First-principles data

1. Fe3RhPd2 (Cmmm): PBEsol density of states within about 0.2 eV of the Fermi level 0.891 states/eV per atom, spin polarisation near the Fermi level -27.38 %, largest spin moment on one atom 2.875 μB
2. Ti4Fe (I4/m): PBEsol density of states within about 0.2 eV of the Fermi level 1.298 states/eV per atom